Calculated properties

Crystal; Symmetry; Theory; Mean nearest-neighbour (NN) distance of antimony for a coordination number of 6 [Å]
Ni2BiSbO8; No. 44; DFT (r2SCAN); 1.990